DFT results

## N at an O vacancy near the interface of amorphous Al2O3 with ZnO(11-20), 0.5 angstroms inside the ZnO from interface 1
HISS results
remark: one site in one model; a metastable level in HSE06; the same calculation in HSE06 missed its lab check
thermodynamic charge-state transition energy (+2/+1) from the valence band top of ZnO: 1.38 eV
thermodynamic charge-state transition energy (+1/0) from the valence band top of ZnO: 1.44 eV
thermodynamic charge-state transition energy (0/-1) from the valence band top of ZnO: 1.61 eV